Simulation summary

Compound & Symmetry & System & Theory & Remark & Result \\
\hline
monoclinic HfZrS$_2$Te$_2$ & Cm & 2D slab, 2-layer stack & DFT (LDA) & - & average DOS within approximately ±0.2 eV of the Fermi level 0.141 states/eV per atom \\
SnSiGe2 & P-3m1 & - & SOGGA & - & average DOS within approximately ±0.2 eV of the Fermi level 0.054 states/eV per atom \\
WSnS4 & Cm & sheet, 4 layers & DFT-HSE06 & - & average DOS within approximately ±0.2 eV of the Fermi level 0.187 states/eV per atom \\
CoNi3Cu2 & Pmn21 & (100) surface, 3.7 Å film & HSE03 & - & average DOS within approximately ±0.2 eV of the Fermi level 0.252 states/eV per atom; maximum site-projected spin moment 2.164 μB \\
MnS2 & R-3m & sheet, 3 layers & rev-vdW-DF2 & - & average DOS within approximately ±0.2 eV of the Fermi level 0.455 states/eV per atom; spin polarization ratio near the Fermi energy -15.53 %; maximum site-projected spin moment 2.720 μB \\
Zr3Ta2C5 & C2/m & (100) surface, 14.0 Å film & DFT-r2SCAN & - & average DOS within approximately ±0.2 eV of the Fermi level 0.378 states/eV per atom \\
B1 yttrium antimonide & - & - & r2SCAN-L & - & average DOS within approximately ±0.2 eV of the Fermi level 0.117 states/eV per atom \\
FeCoPt & I4mm & (100) surface, 5.3 Å film & DFT-HSE06 & - & average DOS within approximately ±0.2 eV of the Fermi level 0.372 states/eV per atom; spin polarization ratio near the Fermi energy -29.36 %; maximum site-projected spin moment 3.411 μB \\
Sc4InAl & - & (11-20) film, about 7 Å thick, with Cd for the outermost Al & vdW-DF3-opt2 & - & average DOS within approximately ±0.2 eV of the Fermi level 1.574 states/eV per atom \\
(010) orthorhombic Ti$_2$ZnGe$_3$ surface & Amm2 & 9.1 Å thick film & DFT (LDA) & - & average DOS within approximately ±0.2 eV of the Fermi level 0.827 states/eV per atom \\
(11$\bar{2}$0) hexagonal La$_2$RhPtP$_2$ surface & P$\bar{6}$m2 & 8.3 Å thick film & GAM & - & average DOS within approximately ±0.2 eV of the Fermi level 0.631 states/eV per atom \\
(111) Cu3Au-type PtNi$_3$ surface & - & 8.3 Å thick film & DFT-PBEsol & - & average DOS within approximately ±0.2 eV of the Fermi level 1.706 states/eV per atom; spin polarization ratio near the Fermi energy -69.29 %; maximum site-projected spin moment 0.718 μB; magnetocrystalline anisotropy energy (MAE, easy axis positive) 0.048 meV atom⁻¹; MCA energy per film area (positive: easy axis, negative: easy plane) 0.545 mJ/m²; atomic orbital magnetic moment (most magnetic element) 0.032 μB \\
(100) orthorhombic Sc$_3$NiC$_4$ surface & Immm & 6.8 Å thick film & DFT-PBEsol & - & average DOS within approximately ±0.2 eV of the Fermi level 0.633 states/eV per atom \\
(100) tetragonal TaPd surface & P4/nmm & 9.8 Å thick film & rVV10 & - & average DOS within approximately ±0.2 eV of the Fermi level 0.974 states/eV per atom \\
(100) tetragonal Sc$_4$SiSe$_3$ surface & I4/mmm & 13.5 Å thick film & HSEsol & - & average DOS within approximately ±0.2 eV of the Fermi level 0.370 states/eV per atom \\
Ni2AuZn & - & (100) film, about 8 Å thick (on the ordered crystal's own axes) & HSE12s & doubtful: the cells may be in different spin or electronic states, so their differences needn't come from the stated change & average DOS within approximately ±0.2 eV of the Fermi level 0.461 states/eV per atom \\